DFT results

r²SCAN+rVV10 predicts that a sheet of Ga$_2$MgTe$_4$ in R$\bar{3}$m, no. 166 (2L) has an E$_{vac}$ − E$_{CBM}$ of 4.31 eV.